DFT results

## Ti4NiIr3 in I4/mmm
r2SCAN results
ΔH$_f$: -0.8 eV atom⁻¹

## Pt$_4$SnGe in C2/c, #15
r2SCAN results
ΔH$_f$: -0.4 eV atom⁻¹